Computed values

Holes in RbGaCl₄ (Pnma) was studied in HSE06 with spin–orbit coupling (remark: The holes are so heavy that they may hop rather than move in bands, which the calculation assumes), where its Seebeck coefficient S at T = 300 K and doping concentration 1e+18 cm⁻³ equals 729 μV K⁻¹, its Seebeck coefficient S at T = 300 K and doping concentration 1e+19 cm⁻³ equals 530 μV K⁻¹, its Seebeck coefficient S at T = 300 K and doping concentration 1e+20 cm⁻³ equals 333 μV K⁻¹ and its Seebeck coefficient S at T = 300 K and doping concentration 1e+21 cm⁻³ equals 142 μV K⁻¹.
RaZnAsF (P4/nmm) (300 K) was studied in r²SCAN, where its cubic anharmonic force as a percentage of the harmonic force at classical thermal displacements equals 23, its percent of heat-carrying phonon scattering due to four-phonon processes equals 8 and its Wigner coherence term as a percentage of total κL equals 3.